Computed values

Task: estimate the r2SCAN+rVV10 result for a (01-12) slab of InBiO2 (R-3m).
Answer: surface energy 0.85 J/m2

Task: estimate the r2SCAN+rVV10 result for anglesite (lead sulphate).
Answer: formation energy -1.64 eV/atom
When it is measured, the formation enthalpy is -219.5 kcal/mol (single crystal, 298 K).

Task: estimate the DFT-r2SCAN result for Sn2CuNiLa (P4/nmm).
Answer: density 7.96 g/cm³, energy above competing phases -7 meV/atom, cohesive energy 4.34 eV/atom and states at Fermi level 0.42 per eV per atom

Task: estimate the PET-OMat, by classical dynamics result for Fe3MnTi2 (P63/mmc) (temperature: 1200).
Answer: mean linear thermal expansion from 300 K to 1200 K in dynamics under a universal potential 10.6 10⁻⁶/K

Q: What does DFT-r2SCAN give for Eu3InO (Pm-3m) (remark: the magnetic order is undecided)?
A: The largest atomic moment is 6.65 μB, the magnetisation is 1.96 T, the size of the spin polarisation at Fermi level is 38 % and the lead of parallel spins over the best other order is -1 meV per magnetic atom.

Task: estimate the DFT-r2SCAN result for FeAl6Si2 (P-62m).
Answer: volume 15.2 Å³/atom

Q: What does DFT-r2SCAN give for Sc4TeSe3 (Pmmm)?
A: The volume is 21.7 Å³/atom.

Task: estimate the DFT-HSE06 result for Ti3Mn2O8 (C2/m).
Answer: theoretical band gap 3.00 eV

Q: What does DFT-r2SCAN give for Zn2Pd3Pr (P6/mmm) (remark: 4f moments left out)?
A: The magnetic moment is 0.00 μB/atom.

Q: What does DFT-r2SCAN give for Al5Pd2 (P63/mmc)?
A: The volume is 15.9 Å³/atom.

Task: estimate the r2SCAN+rVV10 result for kesterite ZnCu2SiTe4.
Answer: volume 26.2 Å³/atom

Q: What does DFT-r2SCAN give for Hf2Te (C2/m)?
A: The formation energy is -0.57 eV/atom.